First-principles data

formula; symmetry; system; method; remark; result
SiO2; P3121; α-quartz structure, in tension along [10-10], other stresses relaxed; r2SCAN; -; "σ_true (tension, ε = 27.5%) 43.3 GPa; σ_true (tension, ε = 30%) 48.2 GPa; σ_true (tension, ε = 32.5%) 52.9 GPa; σ_true (tension, ε = 35%) 57.3 GPa; σ_true (tension, ε = 37.5%) 61.5 GPa; σ_true (tension, ε = 40%) 65.2 GPa"
hexagonal AlN (aluminium nitride); P63mc; wurtzite structure, in tension along [0001], other stresses relaxed; r2SCAN; -; "σ_true (tension, ε = 15%) 42.5 GPa; σ_true (tension, ε = 15.8%) 42.7 GPa; σ_true (tension, ε = 17.5%) 42.0 GPa; σ_true (tension, ε = 20%) 36.9 GPa"
RuAl; Pm-3m; in tension along [211], other stresses relaxed; RPBE; past the first instability in r2SCAN; "σ_true (tension, ε = 15%) 22.3 GPa; σ_true (tension, ε = 17.5%) 22.9 GPa; σ_true (tension, ε = 20%) 23.0 GPa; σ_true (tension, ε = 22.5%) 22.8 GPa; σ_true (tension, ε = 25%) 22.6 GPa; σ_true (tension, ε = 27.5%) 21.3 GPa"
cubic Si (elemental silicon); Fd-3m; in tension along [210], other stresses relaxed; PBEsol; -; "σ_true (tension, ε = 1%) 1.44 GPa; σ_true (tension, ε = 2.5%) 3.51 GPa; σ_true (tension, ε = 5%) 6.85 GPa; σ_true (tension, ε = 7.5%) 9.90 GPa; σ_true (tension, ε = 10%) 12.5 GPa; σ_true (tension, ε = 12.5%) 14.7 GPa"
cubic Ge (germanium); Fd-3m; in uniaxial strain normal to (100), lateral lattice held; PBEsol; -; "σ_true (tension, ε = 36%) 16.3 GPa; σ_true (tension, ε = 39%) 16.0 GPa"
rhombohedral LiNbO3 (lithium metaniobate); R3c; LiNbO3-type structure, in tension along [10-1-1], other stresses relaxed; PBEsol; -; "σ_true (tension, ε = 1%) 1.49 GPa; σ_true (tension, ε = 2.5%) 3.45 GPa; σ_true (tension, ε = 5%) 5.97 GPa; σ_true (tension, ε = 7.5%) 7.42 GPa; σ_true (tension, ε = 8.8%) 7.59 GPa; σ_true (tension, ε = 10%) 7.46 GPa"
cubic TiN (titanium(III) nitride); Fm-3m; under a constant hydrostatic pressure of 4 GPa, in tension along [111], other stresses relaxed, stress and strain counted from the hydrostatic state; r2SCAN; -; "σ_true (tension, ε = 1%) 4.67 GPa; σ_true (tension, ε = 2.5%) 11.5 GPa; σ_true (tension, ε = 5%) 22.6 GPa; σ_true (tension, ε = 7.5%) 33.3 GPa; σ_true (tension, ε = 10%) 43.7 GPa; σ_true (tension, ε = 12.5%) 53.5 GPa"
MoP; P-6m2; WC-type structure, in tension along [10-10], other stresses relaxed; RPBE; -; "σ_true (tension, ε = 15%) 27.1 GPa; σ_true (tension, ε = 17.5%) 28.3 GPa; σ_true (tension, ε = 18.6%) 28.5 GPa; σ_true (tension, ε = 20%) 28.2 GPa; σ_true (tension, ε = 22.5%) 26.7 GPa"
hexagonal TaN (tantalum(III) nitride); P-6m2; WC-type structure, under a constant hydrostatic tension of 2 GPa, in tension along [0001], other stresses relaxed, stress and strain counted from the hydrostatic state; r2SCAN; past the first instability in r2SCAN; "σ_true (tension, ε = 17.5%) 94.7 GPa; σ_true (tension, ε = 20%) 101.9 GPa; σ_true (tension, ε = 22.5%) 107.9 GPa; σ_true (tension, ε = 25%) 112.5 GPa; σ_true (tension, ε = 27.5%) 115.8 GPa; σ_true (tension, ε = 30%) 117.8 GPa"
cubic Nb (columbium); Im-3m; in tension along [110], other stresses relaxed; RPBE; past the first instability in r2SCAN; σ_true (tension, ε = 45%) 25.5 GPa
GaN (gallium mononitride); P63mc; ordered alloy formed by replacing 1 out of every 2 Ga atoms with In, wurtzite structure, neutral GaInN2 cell of symmetry P3m1, In fills whole (0001) planes, in tension along [0001], other stresses relaxed; PBEsol; -; "σ_true (tension, ε = 1%) 2.61 GPa; σ_true (tension, ε = 2.5%) 6.57 GPa; σ_true (tension, ε = 5%) 13.0 GPa; σ_true (tension, ε = 7.5%) 19.0 GPa; σ_true (tension, ε = 10%) 24.1 GPa; σ_true (tension, ε = 12.5%) 27.8 GPa"
cubic Rh (elemental rhodium); Fm-3m; in tension along [100], other stresses relaxed; PBEsol; past the first instability in r2SCAN; "σ_true (tension, ε = 12.5%) 32.2 GPa; σ_true (tension, ε = 15%) 34.5 GPa; σ_true (tension, ε = 17.5%) 36.0 GPa; σ_true (tension, ε = 20%) 37.2 GPa; σ_true (tension, ε = 22.5%) 38.3 GPa; σ_true (tension, ε = 25%) 39.2 GPa"
cubic CoSi2 (cobalt disilicide); Fm-3m; fluorite-type structure, in tension along [221], other stresses relaxed; r2SCAN; -; σ_true (tension, ε = 12.5%) 18.6 GPa
Ta; Im-3m; under a constant hydrostatic pressure of 4 GPa, in tension along [111], other stresses relaxed, stress and strain counted from the hydrostatic state; PBEsol; past the first instability in r2SCAN; "σ_true (tension, ε = 22.5%) 26.5 GPa; σ_true (tension, ε = 25%) 28.5 GPa; σ_true (tension, ε = 27.5%) 30.2 GPa; σ_true (tension, ε = 30%) 31.5 GPa; σ_true (tension, ε = 32.5%) 32.3 GPa; σ_true (tension, ε = 35%) 32.5 GPa"
SiC; F-43m; in tension along [100], other stresses relaxed; RPBE; -; "σ_true (tension, ε = 15%) 51.2 GPa; σ_true (tension, ε = 17.5%) 58.9 GPa; σ_true (tension, ε = 20%) 66.0 GPa; σ_true (tension, ε = 22.5%) 72.2 GPa; σ_true (tension, ε = 25%) 77.5 GPa; σ_true (tension, ε = 27.5%) 81.7 GPa"
cubic Ir (iridium); Fm-3m; in tension along [111], other stresses relaxed; RPBE; past the first instability in r2SCAN; "σ_true (tension, ε = 10%) 38.9 GPa; σ_true (tension, ε = 12.5%) 42.3 GPa; σ_true (tension, ε = 15%) 43.6 GPa; σ_true (tension, ε = 17.5%) 43.9 GPa; σ_true (tension, ε = 20%) 43.4 GPa; σ_true (tension, ε = 22.5%) 41.9 GPa"
GaAs; F-43m; ordered alloy with Sb on 1 of 4 As sites, neutral Ga4As3Sb cell of symmetry P-43m, in tension along [111], other stresses relaxed; RPBE; -; "σ_true (tension, ε = 1%) 1.00 GPa; σ_true (tension, ε = 2.5%) 2.43 GPa; σ_true (tension, ε = 5%) 4.60 GPa; σ_true (tension, ε = 7.5%) 6.38 GPa; σ_true (tension, ε = 10%) 7.70 GPa; σ_true (tension, ε = 12.5%) 8.47 GPa"
cubic W (wolfram); Im-3m; under a constant hydrostatic tension of 2 GPa, in tension along [111], other stresses relaxed, stress and strain counted from the hydrostatic state; r2SCAN; -; "σ_true (tension, ε = 15%) 32.8 GPa; σ_true (tension, ε = 17.5%) 36.0 GPa; σ_true (tension, ε = 20%) 38.6 GPa; σ_true (tension, ε = 22.5%) 40.7 GPa; σ_true (tension, ε = 25%) 41.7 GPa; σ_true (tension, ε = 27.5%) 41.1 GPa"
tetragonal MoSi2 (moly disilicide); I4/mmm; C11b structure, in uniaxial strain normal to (001), lateral lattice held; RPBE; -; "σ_true (tension, ε = 1.2%) 5.46 GPa; σ_true (tension, ε = 3%) 12.6 GPa; σ_true (tension, ε = 6%) 21.6 GPa; σ_true (tension, ε = 9%) 27.6 GPa"
cubic C (carbon); Fd-3m; under a constant hydrostatic pressure of 8 GPa, in tension along [111], other stresses relaxed, stress and strain counted from the hydrostatic state; PBEsol; -; "σ_true (tension, ε = 13.7%) 97.2 GPa; σ_true (tension, ε = 15%) 96.2 GPa"
hexagonal Ru (elemental ruthenium); P63/mmc; in uniaxial strain normal to (0001), lateral lattice held; RPBE; past the first instability in r2SCAN; "σ_true (tension, ε = 9%) 37.9 GPa; σ_true (tension, ε = 12%) 44.6 GPa; σ_true (tension, ε = 15%) 48.6 GPa; σ_true (tension, ε = 18%) 50.1 GPa; σ_true (tension, ε = 21%) 49.7 GPa; σ_true (tension, ε = 24%) 48.3 GPa"
cubic Cu (copper); Fm-3m; in uniaxial strain normal to (111), lateral lattice held; PBEsol; past the first instability in r2SCAN; "σ_true (tension, ε = 18%) 25.2 GPa; σ_true (tension, ε = 21%) 25.8 GPa; σ_true (tension, ε = 24%) 25.9 GPa; σ_true (tension, ε = 27%) 25.5 GPa; σ_true (tension, ε = 30%) 24.7 GPa"
cubic Al (aluminium); Fm-3m; in uniaxial strain normal to (110), lateral lattice held; r2SCAN; past the first instability in r2SCAN; "σ_true (tension, ε = 18%) 11.4 GPa; σ_true (tension, ε = 21%) 11.7 GPa; σ_true (tension, ε = 24%) 11.9 GPa; σ_true (tension, ε = 27%) 12.0 GPa; σ_true (tension, ε = 30%) 12.0 GPa; σ_true (tension, ε = 33%) 11.9 GPa"
orthorhombic NiSi (nickel monosilicide); Pnma; MnP-type structure, axes b < a < c, in tension along [101], other stresses relaxed; RPBE; "not well converged with the k-mesh, so an early peak may not be real; past the peak, where the crystal may have given way"; σ_true (tension, ε = 3.1%) 3.25 GPa
cubic NbN (niobium(III) nitride); Fm-3m; in tension along [111], other stresses relaxed; r2SCAN; in r2SCAN the structure is unstable, or nearly so, even before it's strained; "σ_true (tension, ε = 45%) 99.4 GPa; σ_true (tension, ε = 47.5%) 100.8 GPa; σ_true (tension, ε = 50%) 101.4 GPa; σ_true (tension, ε = 52.5%) 101.4 GPa; σ_true (tension, ε = 55%) 101.1 GPa; σ_true (tension, ε = 57.5%) 100.2 GPa"
hexagonal WC (tungsten monocarbide); P-6m2; WC-type structure, in tension along [10-10], other stresses relaxed; PBEsol; -; "σ_true (tension, ε = 15%) 68.4 GPa; σ_true (tension, ε = 17.5%) 74.0 GPa; σ_true (tension, ε = 20%) 77.7 GPa; σ_true (tension, ε = 22.5%) 79.3 GPa; σ_true (tension, ε = 25%) 79.3 GPa; σ_true (tension, ε = 27.5%) 77.0 GPa"
cubic InP (indium monophosphide); F-43m; in uniaxial strain normal to (111), lateral lattice held; PBEsol; -; "σ_true (tension, ε = 16.1%) 11.9 GPa; σ_true (tension, ε = 18%) 11.8 GPa; σ_true (tension, ε = 21%) 10.5 GPa"
tetragonal IrO2 (iridium(IV) oxide); P42/mnm; rutile-type structure, in tension along [100], other stresses relaxed; RPBE; -; "σ_true (tension, ε = 1%) 1.20 GPa; σ_true (tension, ε = 2.5%) 3.06 GPa; σ_true (tension, ε = 5%) 6.42 GPa; σ_true (tension, ε = 7.5%) 10.1 GPa; σ_true (tension, ε = 10%) 14.2 GPa; σ_true (tension, ε = 12.5%) 18.8 GPa"
rhombohedral LiTaO3 (lithium metatantalate); R3c; LiNbO3-type structure, in tension along [10-11], other stresses relaxed; r2SCAN; -; σ_true (tension, ε = 12.5%) 14.2 GPa
orthorhombic TiSi2 (titanium disilicide); Fddd; C54 structure, axes b < a < c, in uniaxial strain normal to (001), lateral lattice held; PBEsol; past the first instability in r2SCAN; σ_true (tension, ε = 30%) 30.5 GPa
WSi2; I4/mmm; C11b structure, under a constant hydrostatic pressure of 8 GPa, in tension along [100], other stresses relaxed, stress and strain counted from the hydrostatic state; RPBE; past the first instability in r2SCAN; "σ_true (tension, ε = 13.8%) 37.2 GPa; σ_true (tension, ε = 14.5%) 37.4 GPa; σ_true (tension, ε = 15%) 37.2 GPa; σ_true (tension, ε = 15.6%) 36.6 GPa; σ_true (tension, ε = 16.2%) 35.6 GPa; σ_true (tension, ε = 17.5%) 32.3 GPa"